DFT results

cubic VMnCoGa (1 0 0) (F-43m, no. 216); r2SCAN meta-GGA; γ_surf 2.05 J/m2
monoclinic InTaO2F4 (P2_1/c, no. 14); HSE06 hybrid DFT; calculated electronic band gap 2.58 eV
orthorhombic potassium pentaselenide (Cmcm, no. 63); r2SCAN+rVV10; volume per atom 28.0 Å^3/atom
monoclinic lithium nickelate (C2/m, no. 12); r2SCAN+U; crystal density 4.85 g cm⁻³; energy relative to competing phases 7 meV/atom [experimental value: LiNiO2 (layered, R-3m): density 4.8 g/cm³ (theoretical (crystallographic) density)]